DFT results

According to rSCAN, the (010) surface of Cs2TlSb (P21/m) (4.7 Å film) has an ionization potential of 3.01 eV.
At the DFT (r2SCAN) level, the (112̄0) facet of hexagonal Sc₂PBi (P6₃/mmc) (film 3.8 angstroms in thickness) shows a surface energy of 0.83 J/m2.
At the PET-OMat-S (machine-learned potential) level, orthorhombic CoPt₃Cu₂ (Pmm2) (remark: without LO-TO splitting) shows a highest zone-center phonon of 239 cm-1.
According to DFT-LDA, the (010) facet of monoclinic Pb₄SnSe₄Te (Cm) (film 8.7 angstroms in thickness) has an ionization potential of 4.68 eV.